CC(O)CHC(C)O adsorbed on Mo(111); rev-vdW-DF2; nearest surface Mo distance from adsorbate C 2.14 angstrom; nearest surface Mo distance from adsorbate O 2.08 angstrom; largest C-C bond length inside the adsorbate 1.49 angstrom; C–O bond length in the adsorbate 1.36 angstrom; C–H bond length in the adsorbate 1.09 angstrom